r²SCAN+rVV10 predicts that the neutral P vacancy (VP) (site 7 of 7) in In₃GaAl₃P₇ (indium gallium aluminum phosphide) (No. 8) (42-atom cell) (remark: doubtful: the moment doesn't fit the electron count, so bands are partly filled on this k-mesh) has a net spin moment of the cell of 0.797 μB and a largest spin moment on one atom of 0.058 μB.